PBE0-D3(BJ)/SMD//B3LYP-D4 predicts that the aqueous cleavage of the Si-C bond of Si(OSiH3)3-CH3 (a cluster model of a low-k organosilicate) by HF with H3O⁺ (3 further explicit waters, etchant at 1 mol/L, its parts already together, associative path) (remark: this method missed its lab check) has a largest free energy barrier at 25 °C measured from the reactants or any preceding minimum of 176.6 kJ mol⁻¹ and a log10(k_Eyring/s⁻¹) per bond at 25 °C with 1 mol/L pre-associated etchant of -18.2. ωB97M-V/SMD//B3LYP-D4 gives OH⁻-induced splitting of the Ge–N bond in the oxidized germanium nitride surface model Ge(OH)₃-NHGe(OH)₃ under aqueous conditions (3 further explicit waters, etchant at 1 mol/L, associative path) (remark: this method missed its lab check) a largest free energy barrier at 25 °C measured from the reactants or any preceding minimum of 28.7 kJ mol⁻¹ and a decadic logarithm of the Eyring–Polanyi rate per bond in s⁻¹ at 25 °C with etchant at 1 mol dm⁻³ of 7.8. r2SCAN-D4/SMD//B3LYP-D4 predicts that the cleavage of the Si-H bond in Si(OH)₂F-H by aqueous F⁻ (3 further explicit waters, etchant at 1 mol/L, an alternative to the lowest path found, associative path) (remark: this method missed its lab check) has a largest free energy barrier at 25 °C measured from the reactants or any preceding minimum of 66.0 kJ mol⁻¹. PBE0-D3(BJ)/SMD//B3LYP-D4 predicts that HF₂⁻ attack on a Si(OH)F₂-OSiH₃ cluster representing SiO₂ with Si–O bond rupture in aqueous medium (no further explicit waters, etchant at 1 mol/L, associative path) (remark: this method missed its lab check; with so few waters the separated reactants lie too high, so the etchant seems too reactive) has a largest free energy barrier at 25 °C measured from the reactants or any preceding minimum of 44.7 kJ mol⁻¹ and a decadic logarithm of the Eyring–Polanyi rate per bond in s⁻¹ at 25 °C with etchant at 1 mol dm⁻³ of 5.0. r2SCAN-D4/SMD//B3LYP-D4 predicts that the aqueous oxidation of the Ge-S bond of GeH2(OH)-SGeH3 (a cluster model of GeS2) by Br2 (3 further explicit waters, etchant at 1 mol/L, multistep oxidation) (remark: this method missed its lab check; the vibrations don't confirm a saddle; B3LYP-D4 and ωB97M-V disagree, so the saddle may be misplaced) has a largest free energy barrier at 25 °C measured from the reactants or any preceding minimum of 32.7 kJ mol⁻¹ and a decadic logarithm of the Eyring–Polanyi rate per bond in s⁻¹ at 25 °C with etchant at 1 mol dm⁻³ of 7.1. ωB97M-V/SMD//B3LYP-D4 gives the combined attack of HF and H₃O⁺ in aqueous solution that cleaves the Si–N bond at a Si(NH₂)-NH vertex of the Si₄(NH)₆ cage (silicon nitride cluster model, H on the other vertices) (3 further explicit waters, etchant at 1 mol/L, its parts already together, direct path with no adduct) (remark: this method missed its lab check; ωB97M-V's Si-N barriers are far below those from measured etch rates) a largest free energy barrier at 25 °C measured from the reactants or any preceding minimum of 13.5 kJ mol⁻¹ and a log10(k_Eyring/s⁻¹) per bond at 25 °C with 1 mol/L pre-associated etchant of 10.4. PBE0-D3(BJ)/SMD//B3LYP-D4 gives the cleavage of the Ta–O bond by H₂SO₄ in water for the TaO(OH)₂-OTaO(OH)₂ cluster model of Ta₂O₅ (3 further explicit waters, etchant at 1 mol/L, its parts already together, an alternative to the lowest path found, a path on which the metal first binds the new group) (remark: this method missed its lab check; rough, as a constrained structure stands in for a saddle; the metal has fewer neighbors than in many solids, so may react far more easily than its film; the metal may hold too few waters; ωB97M-V's barriers on metals are below measured ones; forms with a further bridge, which can be much lower, were left out) a largest free energy barrier at 25 °C measured from the reactants or any preceding minimum of 60.1 kJ mol⁻¹. ωB97M-V/SMD//B3LYP-D4 gives Si–Ge bond oxidation by H₂O₂ in aqueous solution for the Si(OSiH₃)₂(GeH₃)-GeH₃ cluster model of SiGe beneath its native oxide (3 further explicit waters, etchant at 1 mol/L, multistep oxidation) (remark: this method missed its lab check; ωB97M-V's barriers for Ge and SiGe are far above those from measured etch rates) a largest free energy barrier at 25 °C measured from the reactants or any preceding minimum of 102.8 kJ mol⁻¹, a decadic logarithm of the Eyring–Polanyi rate per bond in s⁻¹ at 25 °C with etchant at 1 mol dm⁻³ of -5.2 and an Eyring log(k_2/M⁻¹ s⁻¹) per bond at 25 °C and infinite dilution of -5.2. ωB97M-V/SMD//B3LYP-D4 gives the aqueous cleavage of the Si-O bond of Si(OH)3-OAl(OH)3⁻ (a cluster model of a silicate of Al) by HF (3 further explicit waters, etchant at 1 mol/L, associative path) (remark: this method missed its lab check; the metal has fewer neighbors than in many solids, so may react far more easily than its film; the metal may hold too few waters; forms with a further bridge, which can be much lower, were left out) a largest free energy barrier at 25 °C measured from the reactants or any preceding minimum of 62.6 kJ mol⁻¹ and a decadic logarithm of the Eyring–Polanyi rate per bond in s⁻¹ at 25 °C with etchant at 1 mol dm⁻³ of 1.8. LC-ωPBE-D3(BJ)/SMD//B3LYP-D4 predicts that the cleavage of the Ga–As bond by HBr in water for the Ga(OH)₂(H₂O)-AsH₂ cluster model of GaAs (3 further explicit waters, etchant at 1 mol/L, its parts already together, a path on which the metal first binds the new group) (remark: this method missed its lab check; the metal has fewer neighbors than in many solids, so may react far more easily than its film; the metal may hold too few waters; ωB97M-V's barriers on metals are below measured ones) has a largest free energy barrier at 25 °C measured from the reactants or any preceding minimum of 65.3 kJ mol⁻¹ and a log10(k_Eyring/s⁻¹) per bond at 25 °C with 1 mol/L pre-associated etchant of 1.3. ωB97M-V/C-PCM//B3LYP-D4 gives aqueous Ge–Ge bond scission in the Ge model cluster Ge(GeH₃)₃–GeH₃ by HF (3 further explicit waters, etchant at 1 mol/L, direct path with no adduct) (remark: this method missed its lab check; ωB97M-V's barriers for Ge and SiGe are far above those from measured etch rates) a largest free energy barrier at 25 °C measured from the reactants or any preceding minimum of 193.1 kJ mol⁻¹ and a decadic logarithm of the Eyring–Polanyi rate per bond in s⁻¹ at 25 °C with etchant at 1 mol dm⁻³ of -21.0. r2SCAN-D4/SMD//B3LYP-D4 predicts that the aqueous cleavage of the Si-O bond of Si(C2H5)(OH)2-OSiH3 (a cluster model of a low-k film or a silane's monolayer) by water (3 further explicit waters, in pure water, associative path) (remark: this method missed its lab check) has a largest free energy barrier at 25 °C measured from the reactants or any preceding minimum of 96.6 kJ mol⁻¹ and a log10 of the per-bond transition state theory rate in s⁻¹ at 25 °C in pure H2O of -4.1.